Compound; Symmetry; Case; Functional; Remark; Result
In₂MgS₄; Imma, #74; bands: hse06, direction: fastest, kelvin: 300, field: 100, length: 50, mass: 0.3; ensemble Monte Carlo (on r2SCAN's valleys corrected by HSE06, with an input set by hand); with an input chosen by hand; "maximum electron drift velocity 1.33 10⁷ cm/s; electric field to reach 90% of the maximum electron drift velocity 120 kV/cm; electron peak-velocity field 170 kV/cm; drop in electron drift velocity from its peak to its value at twice the peak field 24 %; electron drift velocity vd at E = 100 kV/cm 1.06 10⁷ cm/s; mean electron energy ⟨E⟩ (F = 100 kV/cm) 0.091 eV"
CdMgO₂; R3̄m, #166; -; ensemble Monte Carlo (on r2SCAN's valleys corrected by HSE06); still rising where the simulation ends; maximum electron drift velocity 2.71 10⁷ cm/s
YAg3Se3; R-3; bands: hse06, direction: fastest, kelvin: 300, field: 100, length: 50; ensemble Monte Carlo (on r2SCAN's valleys corrected by HSE06); -; "maximum electron drift velocity 1.52 10⁷ cm/s; electric field to reach 90% of the maximum electron drift velocity 25 kV/cm; average electron velocity over the first 50 nm at 100 kV/cm 2.94 10⁷ cm/s; electron drift mobility in the field direction from Monte Carlo simulation 620 cm2/V·s"
rutile GeO₂; -; bands: hse06, direction: fastest, kelvin: 300, field: 100, length: 50; ensemble Monte Carlo (on r2SCAN's valleys corrected by HSE06); -; "maximum electron drift velocity 2.83 10⁷ cm/s; electric field to reach 90% of the maximum electron drift velocity 350 kV/cm; electron peak-velocity field 510 kV/cm; drop in electron drift velocity from its peak to its value at twice the peak field 30 %; electron drift velocity vd at E = 100 kV/cm 1.62 10⁷ cm/s; mean electron energy ⟨E⟩ (F = 100 kV/cm) 0.064 eV"
Sn₃HfO₈; P2/m, #10; bands: hse06, direction: fastest, kelvin: 300, field: 300, length: 50; ensemble Monte Carlo (on r2SCAN's valleys corrected by HSE06); -; "maximum electron drift velocity 2.54 10⁷ cm/s; electric field to reach 90% of the maximum electron drift velocity 330 kV/cm; electron peak-velocity field 460 kV/cm; drop in electron drift velocity from its peak to its value at twice the peak field 31 %; electron drift velocity vd at E = 300 kV/cm 2.17 10⁷ cm/s; mean electron energy ⟨E⟩ (F = 300 kV/cm) 0.163 eV"
MgInAlS4; Imma; bands: hse06, direction: fastest, kelvin: 300, field: 100, length: 50; ensemble Monte Carlo (on r2SCAN's valleys corrected by HSE06); -; "maximum electron drift velocity 2.27 10⁷ cm/s; electric field to reach 90% of the maximum electron drift velocity 68 kV/cm; electron peak-velocity field 99 kV/cm; drop in electron drift velocity from its peak to its value at twice the peak field 20 %; electron drift velocity vd at E = 100 kV/cm 2.27 10⁷ cm/s; mean electron energy ⟨E⟩ (F = 100 kV/cm) 0.307 eV"
AlGaCd₂Sb₂Te₂; Pm, #6; bands: hse06, direction: fastest, kelvin: 300, field: 100, length: 50; ensemble Monte Carlo (on r2SCAN's valleys corrected by HSE06); -; "maximum electron drift velocity 1.28 10⁷ cm/s; electric field to reach 90% of the maximum electron drift velocity 6.3 kV/cm; drop in electron drift velocity from its peak to its value at twice the peak field 16 %; electron drift velocity vd at E = 100 kV/cm 0.54 10⁷ cm/s; mean electron energy ⟨E⟩ (F = 100 kV/cm) 0.826 eV; average electron velocity over the first 50 nm at 100 kV/cm 3.90 10⁷ cm/s"
Sn₂CdO₅; C2/c, #15; bands: hse06, direction: fastest, kelvin: 300, field: 300, length: 50; ensemble Monte Carlo (on r2SCAN's valleys corrected by HSE06); -; "maximum electron drift velocity 2.70 10⁷ cm/s; electric field to reach 90% of the maximum electron drift velocity 230 kV/cm; electron drift velocity vd at E = 300 kV/cm 2.70 10⁷ cm/s; mean electron energy ⟨E⟩ (F = 300 kV/cm) 0.915 eV; average electron velocity over the first 50 nm at 300 kV/cm 2.63 10⁷ cm/s; electron drift mobility in the field direction from Monte Carlo simulation 290 cm2/V·s"